Formula	Case	Functional	Remark	Result
elementary step Rh(CH2CHCH2)(CO)2* + H* → Rh(CO)2* + CH3CHCH2* on Al/Rh-terminated RhAl(110)	-	RPBE//rev-vdW-DF2	the saddle is only one stage's, and another may be higher; DFT didn't follow the whole path	activation energy Ea (reference: reactants adsorbed separately) 0.97 eV
the reaction CO* → C* + O* on Si-terminated TaSi2(10-12)	-	harmonic transition-state theory on rev-vdW-DF2	this method missed its lab check on barriers	base-10 logarithm of the forward reaction rate constant in s⁻¹ at 200 °C 1.3; base-10 logarithm of the forward reaction rate constant in s⁻¹ at 300 °C 3.1; base-10 logarithm of the forward reaction rate constant in s⁻¹ at 400 °C 4.4; log10 of the reactive uptake coefficient per gas-surface collision at T = 300 °C -0.7
amorphous In-Zn-O with In:Zn = 5:1	Zn atom (neighbours O at 1.98, 1.99, 2.09, 2.10 and 2.11 Å; nearest metal Zn at 2.86 Å; 4.25 Å from the defect) at an O vacancy holding two H (charge +1; as two H on metals; the missing O was bonded to 3 In; nearest metals In at 2.1 Å, In at 2.1 Å, In at 2.2 Å, Zn at 3.3 Å and Zn at 3.4 Å)	DFT (r2SCAN)	a learned potential made the glass; the structure isn't a minimum in HSE06; the isotropic part lacks core polarization; this form is never the stable one in HSE06	isotropic value of the ⁶⁷Zn hyperfine A tensor -23.8 MHz; ⁶⁷Zn hyperfine coupling Axx (smallest-magnitude principal value) -19.3 MHz; ⁶⁷Zn hyperfine principal value (intermediate in magnitude) -20.9 MHz; largest-magnitude principal value of the ⁶⁷Zn hyperfine tensor -31.1 MHz
low-density amorphous form of SiO2	one Cl2 molecule, single-cell bottleneck in a ring containing 8 silicon and 8 oxygen atoms, center-to-nearest-atom distance 2.86 Å in the pristine glass, closest approach 2.93 Å between Cl and O, evaluated at the transition state	r2SCAN+rVV10	the glass is a bond-switching model	largest harmonic wavenumber of the guest species with the host immobilized 560 cm-1; guest harm. vib. freq. (2nd highest, glass fixed) 160 cm-1; 3rd highest harmonic eigenfrequency of the guest with the glass immobilised 110 cm-1; 4th highest harmonic frequency of the guest (host atoms fixed) 70 cm-1; 5th highest harmonic frequency of the guest (host atoms fixed) 40 cm-1